Calculations on ordered Hf0.5Zr0.5Zn (Fm-3m) with DFT (r2SCAN) yield a volume of 18.0 Å³/atom. With r2SCAN+rVV10, we obtain for YCaCsBr6 (P-31c) an electron density of states mass of 13 m_e, an effective density of conduction states at 300 K of 1.2e+21 per cm³, a distance to the next conduction band of 0.00 eV, a hole mass of 5.7 m_e, a hole density of states mass of 11 m_e and an effective density of valence states at 300 K of 9.8e+20 per cm³. Calculations on GaAgSrF6 (P-31c) with DFT (r2SCAN) yield a mean Bader charge (Ag) of 0.81 e, a mean Bader charge (Sr) of 1.75 e, a mean Bader charge (Ga) of 2.18 e and a mean Bader charge (F) of -0.79 e. With DFT (r2SCAN), we obtain for RbBa2Bi2O7 (I4mm) a formation energy of -1.89 eV/atom.